isolated Fe adatom on Ag(111) at an A step (square microfacet); transition-state theory on PBEsol with r2SCAN+rVV10's prefactor (remark: the same calculation in r2SCAN+rVV10 missed its lab check on barriers); k$_{edge}$ per path for hopping along the step foot (T = 25 °C): 300000 s⁻¹; k$_{edge}$ per path for hopping along the step foot (T = 100 °C): 7.9e+06 s⁻¹; k$_{edge}$ per path for hopping along the step foot (T = 250 °C): 3.3e+08 s⁻¹; k$_{edge}$ per path for hopping along the step foot (T = 400 °C): 2.6e+09 s⁻¹